First-principles data

formula, symmetry, case, theory, result
Ag2KAsO4, I-42m, -, HSE06@PBE, computed smallest direct gap 2.632 eV
SnS2, -, nanosheet, PW91, electron affinity 5.33 eV